Simulation summary

WSi2 (space group I4/mmm), free-standing 1.03 nm diameter [001] nanowire, 48 atoms per repeat, as W16Si32, 300 K, current along the wire by r²SCAN (remark: not checked against measurements) => ballistic electrical conductance for a chemical potential shift of -0.2 eV 10.3 G₀, ballistic electrical conductance for a chemical potential shift of -0.1 eV 8.06 G₀, ballistic electrical conductance for a chemical potential shift of +0.1 eV 5.21 G₀, ballistic electrical conductance for a chemical potential shift of +0.2 eV 5.94 G₀
Rh1 Si1 (space group No. 198), isolated [100] wire in vacuum, 1.15 nm in diameter,, 38 atoms per repeat, as Rh19Si19, 300 K, current along the wire by PBEsol on rescaled r2SCAN geometries (remark: not checked against measurements) => ballistic electrical conductance for a chemical potential shift of -0.2 eV 3.85 G₀, ballistic electrical conductance for a chemical potential shift of -0.1 eV 3.73 G₀, ballistic electrical conductance for a chemical potential shift of +0.1 eV 3.31 G₀, ballistic electrical conductance for a chemical potential shift of +0.2 eV 3.87 G₀
Al1 Rh1 (space group No. 221), isolated [111] wire in vacuum, 1.55 nm in diameter,, 74 atoms per repeat, as Al37Rh37, 300 K, current along the wire by RPBE on rescaled r2SCAN geometries (remark: not checked against measurements; a slightly lower magnetic state may exist; the k-mesh may miscount a channel) => conductance in the ballistic limit 8.75 G₀, ballistic conductance per unit area 0.348 ×10¹⁵ S/m², area-normalized ballistic conductance relative to bulk 0.816, σ/σ_bulk in the constant relaxation time approximation with τ = τ_bulk 0.268
Au (space group Fm-3m), free-standing 0.47 nm diameter [111] nanowire, 7 atoms per repeat, 300 K, current along the wire by r²SCAN (remark: not checked against measurements; very sensitive to the Fermi level) => ballistic electrical conductance for a chemical potential shift of -0.2 eV 1.84 G₀, ballistic electrical conductance for a chemical potential shift of -0.1 eV 1.99 G₀, ballistic electrical conductance for a chemical potential shift of +0.1 eV 0.915 G₀, ballistic electrical conductance for a chemical potential shift of +0.2 eV 0.0780 G₀
Pt (space group Fm-3m), free-standing 0.86 nm diameter [100] nanowire, 15 atoms per repeat, 300 K, current along the wire by GGA-PBEsol (remark: not checked against measurements; another spin state competes; very sensitive to the Fermi level) => conductance in the ballistic limit 3.76 G₀, ballistic conductance per unit area 0.506 ×10¹⁵ S/m², area-normalized ballistic conductance relative to bulk 0.232, σ/σ_bulk in the constant relaxation time approximation with τ = τ_bulk 0.0621, majority-spin ballistic conductance fraction G_maj/(G_maj + G_min) 49 %
RuAl (space group Pm-3m), free-standing 0.48 nm diameter [100] nanowire, 4 atoms per repeat, as Al2Ru2, 300 K, current along the wire by PBEsol + non-self-consistent spin-orbit coupling on rescaled r2SCAN geometries (remark: not checked against measurements) => ballistic electrical conductance for a chemical potential shift of -0.2 eV 4.43 G₀, ballistic electrical conductance for a chemical potential shift of -0.1 eV 4.15 G₀, ballistic electrical conductance for a chemical potential shift of +0.1 eV 3.21 G₀, ballistic electrical conductance for a chemical potential shift of +0.2 eV 3.00 G₀
Mo (space group Im-3m), free-standing 1.01 nm diameter [100] nanowire, 16 atoms per repeat, 300 K, current along the wire by RPBE on rescaled r2SCAN geometries (remark: not checked against measurements) => ballistic electrical conductance for a chemical potential shift of -0.2 eV 10.0 G₀, ballistic electrical conductance for a chemical potential shift of -0.1 eV 11.8 G₀, ballistic electrical conductance for a chemical potential shift of +0.1 eV 13.6 G₀, ballistic electrical conductance for a chemical potential shift of +0.2 eV 16.4 G₀
Ru1 Si1 (space group No. 221), isolated [100] wire in vacuum, 0.57 nm in diameter,, 6 atoms per repeat, as Ru3Si3, 300 K, current along the wire by PBEsol + non-self-consistent spin-orbit coupling on rescaled r2SCAN geometries (remark: not checked against measurements) => conductance in the ballistic limit 2.54 G₀, ballistic conductance per unit area 0.775 ×10¹⁵ S/m², area-normalized ballistic conductance relative to bulk 1.76, σ/σ_bulk in the constant relaxation time approximation with τ = τ_bulk 0.743